Simulation summary

Within PBE0, Ti4CaSrBa2O12 in I4/mmm, no. 139 (-1% (110) biaxial strain) is found to have a theoretical Eg^dir of 4.200 eV.
calcium acetylide (CaC2) in I4/mmm, no. 139 was studied in r2SCAN, where its theoretical Eg^dir equals 2.717 eV.
Within LDA, SnCSi2O8 in C2, no. 5 (4 GPa) is found to have a theoretical Eg^dir of 2.831 eV.
Within HSE06, SnSi3 in P-4m2 (+2% biaxial strain in the (110) plane) is found to have a theoretical Eg^dir of 1.012 eV.
Within HSE06@PBE, NbRb3Se4 in I-42m, no. 121 is found to have a theoretical Eg^dir of 3.145 eV.
Within GW (G0W0 from PBEsol), T2-Al2MgC2 is found to have a theoretical Eg^dir of 3.757 eV.
Within RPBE, CuPbOF in P4/nmm, no. 129 is found to have a theoretical Eg^dir of 0.591 eV.
Measurements on SiC (cubic, F-43m) find a smallest direct gap of 6.0 eV (300 K). 4H-silicon carbide in P6_3mc, no. 186 was studied in PBEsol+D3(BJ), where its theoretical Eg^dir equals 3.239 eV.
dolomite CaMgC2O6 in R-3 (-3.6% biaxial strain in the (0001) plane) was studied in PBEsol, where its theoretical Eg^dir equals 5.316 eV.
HgCd4S5 in P3m1, no. 156 (-1.6% axial strain in the [0001] direction) was studied in PBEsol+D3(BJ), where its theoretical Eg^dir equals 0.768 eV.
Within GLLB-SC, orthorhombic barium bromide (2 GPa) is found to have a theoretical Eg^dir of 7.005 eV.
Within B3LYP, SnSSe in P2/m, no. 10 (+2% axial strain in the [001] direction) is found to have a theoretical Eg^dir of 2.037 eV.